At the vdW-DF-C09 level, a sheet of ordered Sn$_{0.75}$Ge$_{0.25}$SSe (P3m1) (1 ML) (remark: doubtful) shows an electron affinity of 5.7 eV. According to GGA-PBEsol, the (11-20) surface of In2Al3Sb5 (R3m) (6.7 Å film) has an electron affinity of 4.8 eV. At the r²SCAN level, a sheet of Sn3S2Se4 (R3) (1 layer) (remark: doubtful) shows an electron affinity of 5.3 eV. At the PBE0 level, a sheet of BiIr2NbS8 (remark: doubtful) shows an electron affinity of 5.1 eV. At the DFT-LDA level, a sheet of PbBr$_{2}$ (Cmce) (3-layer-thick film) shows an electron affinity of 4.5 eV. According to PW91, the Ta$_{2}$O$_{5}$ (010) surface (Cmmm) (6.6 Å slab) has an electron affinity of 3.8 eV. When Ta2O5 (phase not stated) is measured, the electron affinity is 3.2 eV. At the GGA-PBEsol level, the CdSiCS (11-20) surface (P3m1) (6.7 Å slab) shows an electron affinity of 3.9 eV. According to GGA-PBE, a (100) film of ordered GaP$_{0.5}$As$_{0.5}$ (~8 Å thick ({11-20} of the parent hexagonal lattice)) has an electron affinity of 3.8 eV. At the HSE level, the (100) surface of rutile TiO2 (P42/mnm) (9.2 Å film) shows an electron affinity of 4.8 eV. In experiments on TiO2 (rutile, P42/mnm), the electron affinity is 4 eV (single crystal, derived from Au barrier height, assuming effective mass 9 m0, Au Schottky barrier). According to revPBE, the (100) surface of HfO2 (P42/nmc) (3.5 Å film) has an electron affinity of 1.9 eV. In experiments on HfO2 (phase not stated), the electron affinity is 2.5 eV. At the PBE+D3(BJ) level, a sheet of InTe (P63/mmc) (3 layers) shows an electron affinity of 4.2 eV. According to r²SCAN, the (010) surface of MgSc2GeO6 (P21/c) (10.6 Å film) has an electron affinity of 3.0 eV. According to GGA-PBEsol, the Ba$_{3}$ZnP$_{2}$S (110) surface (P4/mmm) (13.2 Å slab) has an electron affinity of 2.2 eV. At the HSE06@PBE level, a sheet of Sn2S3Se (Cm) (4 layers) (remark: doubtful) shows an electron affinity of 4.9 eV. At the HSE level, the wurtzite MgO (11-20) surface (P6$_{3}$mc) (9.9 Å slab) shows an electron affinity of 2.1 eV. In the lab, MgO (Fm-3m) shows an electron affinity of 1 eV. According to r²SCAN, the (110) surface of zinc-blende AlAs (F-43m) (18.1 Å film) has an electron affinity of 4.4 eV. Measurements on AlAs (F-43m) find an electron affinity of 3.5 eV (approximate value). At the rSCAN level, a (11-20) film of AlN (around 11 angstroms thick, outermost aluminum swapped out for indium) shows an electron affinity of 3.7 eV. According to DFT-LDA, a sheet of ordered In$_{0.5}$Ga$_{0.5}$O (R3m) (3-layer-thick film) (remark: doubtful) has an electron affinity of 5.6 eV. According to GGA-PBEsol, the wolframite-type ZnWO$_{4}$ (001) surface (7.5 Å slab) has an electron affinity of 5.0 eV. According to DFT-LDA, the ordered In$_{0.5}$Ga$_{0.5}$As$_{0.5}$P$_{0.5}$ (11-20) surface (P3m1) (4.1 Å slab) has an electron affinity of 4.0 eV. According to HSE, the rock-salt LiH (110) surface (18.3 Å slab) has an electron affinity of 1.1 eV. At the HSE level, the Al$_{2}$NP (11-20) surface (R3m) (3.4 Å slab) shows an electron affinity of 2.9 eV. At the rev-vdW-DF2 level, a sheet of GaTe (R3m) (3 layers) (remark: doubtful) shows an electron affinity of 4.4 eV. At the GGA-PBEsol level, the rock-salt LiCl (001) surface (10.3 Å slab) shows an electron affinity of 1.2 eV.